At the r²SCAN+rVV10 level, monoclinic AcAgCl₄ (C2/m, monoclinic) shows an electron density of states mass of 0.53 m_e, an effective density of conduction states at 300 K of 9.6e+18 per cm³, a distance to the next conduction band of 0.95 eV, a hole mass of 2.5 m_e, a hole density of states mass of 4.7 m_e and an effective density of valence states at 300 K of 2.6e+20 per cm³.